OH-terminated amorphous SiO2 (4.1 OH nm⁻²), band of the O-H stretch of OH bonded to Hf and Si (one mode per cell) at the reacting site before the step O-H* + O-Hf(OMe)3* → (O)2Hf(OMe)2* + MeOH (earlier: Hf(OMe)4 monomer binds at O-H and loses OMe as MeOH), cell area 1.5 nm² by rev-vdW-DF2 (remark: one small patch, and a learned potential made the glass) → mean bond length ⟨r⟩ of the stretching bonds 0.975 Å